Simulation summary

Compound	Space group	Theory	Remark	Result
TaLi₂CsS₄	I-42m	DFT-r2SCAN	-	harmonic average of the effective mass of holes over crystal directions 1.316 mₑ; ω_max(Γ) of the simulation cell 435.5 cm^-1
Lu₂La₂S₄TeSe	C2	DFT-PBEsol	doubtful	harmonic average of the effective mass of holes over crystal directions 0.850 mₑ
AlGaInAs₃	Imm2	DFT (LDA)	-	harmonic average of the effective mass of holes over crystal directions 0.094 mₑ
Pt₂ZrS₄Se₂	Cm	SCAN	doubtful: the cells may differ in a second way, such as a distortion that only some of them made, so their differences needn't come from the stated change	harmonic average of the effective mass of holes over crystal directions 1.664 mₑ
Hg₄CdMg₂S₇	R3m	mTASK	-	harmonic average of the effective mass of holes over crystal directions 0.395 mₑ
SnLa₂SrO₆	R3	DFT (LDA)	-	harmonic average of the effective mass of holes over crystal directions 1.587 mₑ
Pb₂Au₂LiNaTe₄	P2	optB86b-vdW	-	harmonic average of the effective mass of holes over crystal directions 0.480 mₑ
Al₃InP₃Sb	P3m1	TASK	-	harmonic average of the effective mass of holes over crystal directions 0.307 mₑ
ordered Mg₀.₅Zn₀.₅Se	P3m1	MVS	-	harmonic average of the effective mass of holes over crystal directions 0.494 mₑ
ordered Mg₀.₂Zn₀.₈Te	I-4	DFT-r2SCAN	-	harmonic average of the effective mass of holes over crystal directions 0.268 mₑ; ω_max(Γ) of the simulation cell 254.2 cm^-1
BaRbSb	P4/nmm	DFT-PBEsol	doubtful	harmonic average of the effective mass of holes over crystal directions 1.117 mₑ
GeBi₂STe₃	R3m	DFT-r2SCAN	-	harmonic average of the effective mass of holes over crystal directions 0.173 mₑ